Simulation summary

## one Nb atom on free-standing monolayer 1T-PtSe2 with two Se vacancies, one in each face and as close as they can be
RPBE on r2SCAN+rVV10 geometries results
remark: not checked against measurements; may not be converged; a trap on the path costs more to leave
trans-sheet penetration energy barrier measured from the as-landed position: 1.10 eV